## WMoO6 (space group Imma)
PBEsol results
wavenumber of the lowest-lying optical phonon at the Brillouin zone centre (negative if imaginary): -272.9 cm-1

## GeBiSbSe₄ (space group I4̄m2)
PBE results
wavenumber of the lowest-lying optical phonon at the Brillouin zone centre (negative if imaginary): -134.6 cm-1

## AgCuAl2 (space group P2/m), -1.2% biaxial strain in the (001) plane
EAM (force field) results
remark: doubtful: it relaxed to a cell whose proportions differ from the given one's by over 8%
wavenumber of the lowest-lying optical phonon at the Brillouin zone centre (negative if imaginary): 89.14 cm-1

## GaSb (space group I4̄m2)
PET-MAD-S 1.6 (machine-learned potential) results
wavenumber of the lowest-lying optical phonon at the Brillouin zone centre (negative if imaginary): 75.03 cm-1

## BN (space group P-6m2), -1% biaxial strain in the (0001) plane
LDA results
wavenumber of the lowest-lying optical phonon at the Brillouin zone centre (negative if imaginary): 43.28 cm-1

## ordered Ge₀.₂₅Si₀.₇₅O₂ (space group Pmmm), [001]–[100] shear strain: +1.5%
rigid-ion Morse (force field) results
wavenumber of the lowest-lying optical phonon at the Brillouin zone centre (negative if imaginary): 147.2 cm-1

## ordered Cd₀.₄Zn₀.₆S₀.₈Se₀.₂ (space group R3m)
PET-OMAD-S (machine-learned potential) results
wavenumber of the lowest-lying optical phonon at the Brillouin zone centre (negative if imaginary): 32.47 cm-1

## alpha-SnO (space group P4/nmm), +3% biaxial strain in the (001) plane
LDA results
wavenumber of the lowest-lying optical phonon at the Brillouin zone centre (negative if imaginary): 115.0 cm-1

## NiAl7 (space group I4/mmm), +3.6% biaxial strain in the (001) plane
r2SCAN results
wavenumber of the lowest-lying optical phonon at the Brillouin zone centre (negative if imaginary): 57.11 cm-1

## Na₂Ca₃Te₄ (space group P4̄3m)
LDA results
wavenumber of the lowest-lying optical phonon at the Brillouin zone centre (negative if imaginary): 36.38 cm-1

## Cu2In2S3Se (space group C2)
PBEsol results
wavenumber of the lowest-lying optical phonon at the Brillouin zone centre (negative if imaginary): 65.43 cm-1

## MoPt (space group P6̄m2), (0001) plane strained biaxially by -3%, remaining dimensions unchanged
PBEsol results
remark: doubtful: differences from other cells or methods may come from unequal k-meshes, smearings or other settings
wavenumber of the lowest-lying optical phonon at the Brillouin zone centre (negative if imaginary): 158.4 cm-1

## PbS, 2D form, same cell size and shape as PbSe
LDA results
wavenumber of the lowest-lying optical phonon at the Brillouin zone centre (negative if imaginary): -47.18 cm-1

## delta-WN (space group P-6m2)
CHGNet 0.3.0 (machine-learned potential) results
wavenumber of the lowest-lying optical phonon at the Brillouin zone centre (negative if imaginary): 227.5 cm-1

## 2H β-GaSe, (0001) plane strained biaxially by +1.6%
PBE+D3(BJ) results
wavenumber of the lowest-lying optical phonon at the Brillouin zone centre (negative if imaginary): 15.73 cm-1

## Ti₂N₂FBr, 2D form
PBEsol results
remark: doubtful
wavenumber of the lowest-lying optical phonon at the Brillouin zone centre (negative if imaginary): -132.9 cm-1

## Hf₂NbMoSi₄ (space group Pmmm)
PET-OMAD-S (machine-learned potential) results
wavenumber of the lowest-lying optical phonon at the Brillouin zone centre (negative if imaginary): -100.2 cm-1

## GeSSe (space group P3m1)
PBE+D3(BJ) results
wavenumber of the lowest-lying optical phonon at the Brillouin zone centre (negative if imaginary): 148.4 cm-1

## ordered GaP₀.₇₅As₀.₂₅ (space group Amm2)
PET-OMat-S (machine-learned potential) results
wavenumber of the lowest-lying optical phonon at the Brillouin zone centre (negative if imaginary): 64.07 cm-1

## Fe₄CoNi₅ (space group P4/mmm)
PET-OMat-S (machine-learned potential) results
wavenumber of the lowest-lying optical phonon at the Brillouin zone centre (negative if imaginary): 67.57 cm-1

## Mg3ZnS3Se (space group Pmm2)
PBEsol results
wavenumber of the lowest-lying optical phonon at the Brillouin zone centre (negative if imaginary): 64.49 cm-1
mean high-frequency relative permittivity: 4.736
mean long-wavelength refractive index: 2.176

## cubic perovskite SnHfO₃
PBEsol results
wavenumber of the lowest-lying optical phonon at the Brillouin zone centre (negative if imaginary): -171.4 cm-1
mean high-frequency relative permittivity: 7.557
mean long-wavelength refractive index: 2.749
extraordinary minus ordinary refractive index: 0.000

## NbH (space group I4/mmm), +1.5% biaxial strain in the (001) plane, other dimensions held
r2SCAN results
wavenumber of the lowest-lying optical phonon at the Brillouin zone centre (negative if imaginary): -418.5 cm-1

## wurtzite GaAs
r2SCAN results
wavenumber of the lowest-lying optical phonon at the Brillouin zone centre (negative if imaginary): 60.29 cm-1